Computed values

According to HISS, the (101) surface plane of AlMn [#123] (slab thickness = 10.7 Å) has a net magnetic moment of 1.9 μB/atom.

At the BEEF-vdW level, the (001) surface plane of Sn6Fe4Y [#121] (slab thickness = 9.4 Å) shows a work function of 4.5 eV.

According to vdW-DF2, a neutral Fe monovacancy (next to 4 Fe and 4 Ni) in Ni2PtFe9 [#123] (24-atom supercell) has a density of states within about 0.4 eV of the Fermi level of 1.169 states/eV per atom, a spin polarisation near the Fermi level of -28.55 %, a net spin moment of the cell of 45.63 μB and a largest spin moment on one atom of 2.605 μB.

At the r2SCAN meta-GGA level, YNb2Al4 [I4/mmm] shows a lattice constant a of 6.891 Å and a lattice constant c of 5.463 Å.

According to HSE06 hybrid DFT, Au3Pd22Cu2Y9 [#1] (far configuration) has a density of states within about 0.4 eV of the Fermi level of 0.290 states/eV per atom.

At the r2SCAN+D3(BJ)-ATM level, a Ta atom occupying a W lattice site (site 1 of 2) in W3O8 [#13] (1 out of 12) shows a substitution energy of -3.1 eV.

At the DFT (PBEsol) level, a neutral Nb monovacancy in Nb3ZrMg4N8 [#166] (32-atom supercell) shows a density of states within about 0.4 eV of the Fermi level of 0.208 states/eV per atom.

According to r2SCAN+rVV10, the (0001) surface plane of ZrFe6Ge4 [#166] (slab thickness = 13.1 Å) (remark: not the ground state) has a calculated band gap of 0.0 eV.

At the DFT (PBEsol) level, the (11-20) surface plane of GaMo2B [#194] (slab thickness = 4.6 Å) (remark: doubtful: the cell isn't fully relaxed) shows a density of states within about 0.2 eV of the Fermi level of 0.846 states/eV per atom.

According to WC, the (100) surface of Au7CuAl2 [I4/mmm] (8.3 Å film) (remark: doubtful) has a density of states within about 0.2 eV of the Fermi level of 0.374 states/eV per atom.

According to HSE06 hybrid DFT, the (100) surface plane of In2CuPd8 [#12] (slab thickness = 13.3 Å) has a work function of 4.4 eV.

According to r2SCAN+SOC, the (100) surface plane of CuNb2 [#140] (slab thickness = 12.5 Å) has a work function of 3.7 eV.

At the r2SCAN meta-GGA level, the (010) surface plane of baddeleyite-type ScOF (slab thickness = 10.2 Å) shows a surface energy of 2.2 J/m2.

At the DFT (PBEsol) level, TaMo8 [I4/mmm] shows a formation energy of -0.1 eV/atom.

At the DFT (PBEsol) level, a Ta atom occupying a Sr lattice site in La4Sr [#139] (1 out of 5) shows a lattice constant a of 3.676 Å, a lattice constant c of 25.60 Å, a mean distance from the doped site to its 12 nearest neighbours of 3.508 Å and a change in volume per atom of -5.586 %.

At the DFT (PBEsol) level, Pb substituting for Bi in Nb3Bi [Pm-3n] (1 in 8) shows a substitution energy of 0.3 eV.

At the DFT-LDA level, the (11-20) surface plane of Hf2MgC [#166] (slab thickness = 9.8 Å) shows a density of states within about 0.2 eV of the Fermi level of 0.742 states/eV per atom.

At the DFT-LDA level, neutral interstitial B in Y6C3Se2 [#12] (33-atom supercell) shows a density of states within about 0.4 eV of the Fermi level of 0.447 states/eV per atom.

According to MACE-MPA-0 (machine-learned potential), a S atom occupying an As lattice site in In4N2AsSb [#25] (1 out of 4) has a substitution energy of -0.7 eV.

According to DFT-LDA, a Si atom occupying a Ge lattice site in ordered BeSn0.5Ge0.5P2 [#82] (1 out of 4) (remark: doubtful: it includes the strain energy of another functional's geometry) has a substitution energy of -0.4 eV.

According to PET-OMat-S (machine-learned potential), Zn substituting for Ge in MnCo2Ge [Fm-3m] (1 in 8) has a substitution energy of 0.5 eV.

According to r2SCAN meta-GGA, a Fe atom occupying a Mn lattice site in MnLaSiN [#129] (1 out of 8) has a substitution energy of -0.2 eV.

At the HSE12s level, the (11-20) surface plane of AmRbO2F2 [#166] (slab thickness = 4.2 Å) shows an electron affinity of 2.3 eV.

According to HISS, the (110) surface plane of CoKRb2H6 [#225] (slab thickness = 11.7 Å) has an electron affinity of 1.3 eV.